Na8Se3O (space group #221); LDA (remark: doubtful); hole mass (harmonic mean over directions) 1.213 m_e
AgGaGeSe4 (space group I-4); LDA; hole mass (harmonic mean over directions) 0.217 m_e
Na2Li4AcScP4 (space group #12); vdW-DF-cx; hole mass (harmonic mean over directions) 0.365 m_e
HfZrPtS6 (space group #8); r²SCAN+rVV10; hole mass (harmonic mean over directions) 0.697 m_e
ZnAl2SnAs4 (space group #121); PBEsol; hole mass (harmonic mean over directions) 0.127 m_e; shear modulus (Hill average) 35.80 GPa; Young's modulus (Hill average) 91.06 GPa; elastic constant C11 98.90 GPa; elastic constant C12 51.40 GPa
AlVO4 (space group Cmcm); r2SCAN; hole mass (harmonic mean over directions) 1.935 m_e; shear modulus (Hill average) 75.25 GPa; Young's modulus (Hill average) 187.1 GPa; Poisson's ratio (Hill average) 0.243; longitudinal speed of sound in a polycrystal 7.794 km/s
SnGe3Si6 (space group I-4m2); optB88-vdW; hole mass (harmonic mean over directions) 0.138 m_e
SnSi3O8 (space group #71); PBEsol; hole mass (harmonic mean over directions) 1.323 m_e; shear modulus (Hill average) 148.8 GPa; Young's modulus (Hill average) 373.6 GPa; Poisson's ratio (Hill average) 0.256; longitudinal speed of sound in a polycrystal 9.400 km/s
K3Ag3Sb2 (space group #166); r²SCAN+SOC; hole mass (harmonic mean over directions) 0.586 m_e
MgZn3O2S2 (space group #5); HISS; hole mass (harmonic mean over directions) 0.859 m_e; shear modulus (Hill average) 39.54 GPa; Young's modulus (Hill average) 105.5 GPa; highest zone-centre vibration of the computed cell 522.8 cm⁻¹; energy of mixing from Zn2OS and Mg2OS in the I-42d structure -2.874 meV/atom; Poisson's ratio (Hill average) 0.335
MgGa2Te3Se (space group #1); r2SCAN; hole mass (harmonic mean over directions) 0.371 m_e
HgZn2In2O6 (space group R3m); r2SCAN (remark: doubtful: the gap is so narrow that the bands may be inverted); hole mass (harmonic mean over directions) 0.732 m_e
BNbO4 (space group #216); TASK (remark: doubtful); hole mass (harmonic mean over directions) 1.990 m_e
Li6PN (space group #164), 2/2 superlattice; AK13; hole mass (harmonic mean over directions) 0.803 m_e
BaSr3Mg2SbAs3 (space group #8); r2SCAN; hole mass (harmonic mean over directions) 0.442 m_e; highest zone-centre vibration of the computed cell 266.9 cm⁻¹; energy of mixing from BaSr3Mg2Sb4 and BaSr3Mg2As4 in the Cm structure 8.485 meV/atom
RbNaCdTe2 (space group I-4m2); r2SCAN; hole mass (harmonic mean over directions) 0.491 m_e
SrN3Br (space group P21/m); r²SCAN+D3(BJ) (remark: doubtful); hole mass (harmonic mean over directions) 1.166 m_e
Cd2MnI2Cl4 (space group #12); LDA (remark: doubtful); hole mass (harmonic mean over directions) 1.241 m_e
As2SnSe5 (space group #1); optB88-vdW; hole mass (harmonic mean over directions) 0.984 m_e
CuPS4 (space group #2); r²SCAN+D4; hole mass (harmonic mean over directions) 1.881 m_e
BaPdH2 (space group #166); vdW-DF-cx; hole mass (harmonic mean over directions) 0.426 m_e; shear modulus (Hill average) 8.59 GPa; Young's modulus (Hill average) 23.55 GPa; elastic constant C11 62.74 GPa; elastic constant C12 29.89 GPa
Ti2Ni2GeSi (space group #160); LDA; hole mass (harmonic mean over directions) 0.962 m_e
AcScTeO6 (space group P312); LDA; hole mass (harmonic mean over directions) 1.479 m_e
YTeI (space group #59); SCAN+rVV10 (remark: doubtful); hole mass (harmonic mean over directions) 0.457 m_e
Ba4N2HI (space group #166); PBEsol; hole mass (harmonic mean over directions) 1.148 m_e; shear modulus (Hill average) 19.20 GPa; Young's modulus (Hill average) 49.27 GPa; elastic constant C11 66.93 GPa; elastic constant C12 26.68 GPa
SrZn2O3 (space group #65); HSE12s (remark: doubtful); hole mass (harmonic mean over directions) 0.836 m_e
Cs2Au2Te5Se (space group #5); PBEsol; hole mass (harmonic mean over directions) 0.336 m_e; shear modulus (Hill average) 7.06 GPa; Young's modulus (Hill average) 18.61 GPa; highest zone-centre vibration of the computed cell 186.9 cm⁻¹; energy of mixing from CsAuSe3 and CsAuTe3 in the C2/c structure 5.428 meV/atom; Poisson's ratio (Hill average) 0.318
Pb2Sn2SSe3 (space group #25); BEEF-vdW (remark: doubtful: the gap is so narrow that the bands may be inverted); hole mass (harmonic mean over directions) 0.124 m_e
BiGeSbSe4 (space group #160); r²SCAN+rVV10; hole mass (harmonic mean over directions) 0.323 m_e
Zr3S2Se4 (space group #156); LDA (remark: doubtful: the gap is so narrow that the bands may be inverted); hole mass (harmonic mean over directions) 0.250 m_e
InGa4Al2Sb7 (space group #160); r2SCAN; hole mass (harmonic mean over directions) 0.105 m_e
GaB2NP2 (space group #156); PBEsol; hole mass (harmonic mean over directions) 0.373 m_e; shear modulus (Hill average) 131.8 GPa; Young's modulus (Hill average) 313.1 GPa; elastic constant C11 367.8 GPa; elastic constant C12 70.82 GPa